{"compound": "CaMg8Al4", "space_group": "I4/mmm", "method": "r²SCAN", "ΔEf [eV per atom]": -0.07}
{"compound": "shandite-type Pd3Tl2S2", "method": "r²SCAN", "density ρ [g cm⁻³]": 9.23, "decomposition energy ΔEd (compound minus competing phases) [meV atom⁻¹]": -20, "Fermi-level density of states [per eV per atom]": 0.51}
{"compound": "Ca3Co2O6", "space_group": "R-3c", "method": "r²SCAN", "shear modulus [GPa]": 65, "modulus of elasticity [GPa]": 171}
{"compound": "(0001)-oriented CaGdPd2As2 surface", "space_group": "P6_3/mmc", "method": "r²SCAN", "electron work function [eV]": 1.87}
{"compound": "Bi3O2S3", "space_group": "I4/mmm", "method": "BSE on r2SCAN", "sulfur K-edge XANES linear dichroic signal [Mb]": 0.36, "BSE core-exciton binding energy of the first S K-edge peak [eV]": -1.0}
{"compound": "HfTiN", "space_group": "Cmmm", "method": "r²SCAN", "V/N [Å³/atom]": 13.8}
{"compound": "zinc-blende ZnTe", "expt.": "formation enthalpy -120 kJ/mol (cubic)", "method": "r2SCANh", "ΔEf [eV per atom]": -0.62}
{"compound": "(0 1 0)-oriented Ca2LaRh surface", "space_group": "Pnma", "method": "r²SCAN", "electron work function [eV]": 2.66}